Simulation summary

Crystal  Case  Functional  Remark  Atoms-in-molecules (AIM) charge on the Na undergoing attack [e]  Bader effective charge of the departing O atom [e]  AIM charge on the attacking hydrogen atom from the reactant molecule [e]  Bader charge on the transferred H atom [e]
glassy Na2Si2O5  reaction Na-O + H2 → Na-H + H-O of one molecule with one Na-O bond, typical Na–O bond of 2.24 Å, with 5 O around the attacked Na and 1 Si plus 3 Na on the leaving O, at angles of 86°, 116° and 120° to the bond, after reaction  r²SCAN+rVV10  a learned potential made the glass; other bonds change too; the attacked bond doesn't fully break  0.86  -1.53  -0.75  0.65